{"compound": "C15 TiCr2", "system": "Sb-for-Ti substitution, dopant: Sb, 25%", "method": "HISS+SOC", "density of states within about 0.4 eV of the Fermi level [states/eV per atom]": 0.359}
{"compound": "TaNbPd", "space_group": "P4/nmm, #129", "method": "DFT-PBEsol", "density of states within about 0.4 eV of the Fermi level [states/eV per atom]": 0.762}
{"compound": "Mg6Pd2Cu", "space_group": "P-3m1, #164", "method": "DFT-r2SCAN", "density of states within about 0.4 eV of the Fermi level [states/eV per atom]": 0.318}
{"compound": "Hf2WAl3", "space_group": "R-3m, #166", "method": "r2SCAN+SOC", "density of states within about 0.4 eV of the Fermi level [states/eV per atom]": 0.561}
{"compound": "zirconium monosulfide", "space_group": "P4/nmm, #129", "system": "W-for-Zr substitution, 1-in-16 replacement", "method": "DFT-r2SCAN", "density of states within about 0.4 eV of the Fermi level [states/eV per atom]": 0.481}
{"compound": "Ba2Mg2Ga", "space_group": "P-1, #2", "system": "Al-for-Ga substitution, 1-in-6 replacement", "method": "DFT-HSE06", "density of states within about 0.4 eV of the Fermi level [states/eV per atom]": 0.547}
{"compound": "Ta4MoS10", "space_group": "R3m", "method": "rVV10", "density of states within about 0.4 eV of the Fermi level [states/eV per atom]": 0.532}
{"compound": "MgTiPd", "space_group": "P4/nmm, #129", "method": "v2-sregTM", "density of states within about 0.4 eV of the Fermi level [states/eV per atom]": 0.614}
{"compound": "Mg3Y3Cu2Ga", "space_group": "P31m, #157", "system": "neutral Ga-on-Y antisite, 27-atom host supercell", "method": "DFT-r2SCAN", "density of states within about 0.4 eV of the Fermi level [states/eV per atom]": 0.617}
{"compound": "SrRu2GeAs", "space_group": "I4mm", "system": "neutral Sr interstitial, 25-atom cell", "method": "DFT-PBEsol", "density of states within about 0.4 eV of the Fermi level [states/eV per atom]": 0.409}
{"compound": "La2SbTe3", "space_group": "P4/nmm, #129", "method": "DFT (LDA)", "density of states within about 0.4 eV of the Fermi level [states/eV per atom]": 0.205}
{"compound": "MgLaSn", "space_group": "P6_3/mmc, #194", "system": "neutral Mg vacancy defect, 36-atom host supercell", "method": "r2SCAN+D3(BJ)", "density of states within about 0.4 eV of the Fermi level [states/eV per atom]": 0.487}
{"compound": "MgRh2", "space_group": "Fd-3m, #227", "system": "Ba-for-Mg substitution, 1-in-8 replacement", "method": "DFT (LDA)", "density of states within about 0.4 eV of the Fermi level [states/eV per atom]": 0.996}
{"compound": "Mn3SnGe2", "space_group": "P6/mmm, #191", "system": "Si-for-Ge substitution, 1-in-12 replacement", "method": "AM05", "density of states within about 0.4 eV of the Fermi level [states/eV per atom]": 0.623, "spin polarisation near the Fermi level [%]": -11.29, "net spin moment of the cell [μB]": 34.81, "largest spin moment on one atom [μB]": 2.111}
{"compound": "SrPdZnGa", "space_group": "R3m, #160", "system": "La-for-Sr substitution, 1-in-8 replacement", "method": "DFT-HSE06", "density of states within about 0.4 eV of the Fermi level [states/eV per atom]": 0.359}
{"compound": "Ti4O5", "space_group": "I4/m", "method": "DFT-r2SCAN", "density of states within about 0.4 eV of the Fermi level [states/eV per atom]": 0.480}
{"compound": "Pd6Ag5Sn", "space_group": "P2/m, #10", "system": "neutral Sn-on-Ag antisite (next to 2 Ag, 8 Pd and 2 Sn), 24-atom host supercell", "method": "DFT-r2SCAN", "density of states within about 0.4 eV of the Fermi level [states/eV per atom]": 0.297}
{"compound": "Sr8AsP5", "space_group": "I-4, #82", "system": "neutral P vacancy defect (site 2 of 2), 28-atom host supercell", "method": "MGGAC", "density of states within about 0.4 eV of the Fermi level [states/eV per atom]": 0.498}
{"compound": "PtBiS", "space_group": "P2_13, #198", "method": "MS-B86bl", "density of states within about 0.4 eV of the Fermi level [states/eV per atom]": 0.437}
{"compound": "Ba3Sr2Al5Sn", "space_group": "P-6m2, #187", "method": "DFT-PBEsol", "remark": "doubtful", "density of states within about 0.4 eV of the Fermi level [states/eV per atom]": 0.492}
{"compound": "FeAl6", "space_group": "Cmcm, #63", "system": "Hf-for-Al substitution (site 2 of 3), 1-in-24 replacement", "method": "r2SCAN+SOC", "density of states within about 0.4 eV of the Fermi level [states/eV per atom]": 0.334}
{"compound": "Ge6SiC", "space_group": "P1, #1", "system": "neutral Ge vacancy defect (site 6 of 6), 32-atom host supercell", "method": "BEEF-vdW", "density of states within about 0.4 eV of the Fermi level [states/eV per atom]": 0.232}
{"compound": "Zr3Ti5N8", "space_group": "R-3m", "system": "C substituting for N (site 3 of 4), 12.5% C", "method": "DFT-r2SCAN", "density of states within about 0.4 eV of the Fermi level [states/eV per atom]": 0.361}
{"compound": "MgIrLiZn", "space_group": "F222, #22", "method": "WC", "density of states within about 0.4 eV of the Fermi level [states/eV per atom]": 0.323}